added nitrogen atom in amorphous W2C, averaged over cells / r2SCAN (remark: not checked against measurements; the chain of hops may not join up in DFT; a learned potential made the glass) / zero-point correction to the activation energy of permeation (from N2 gas) 0.00 eV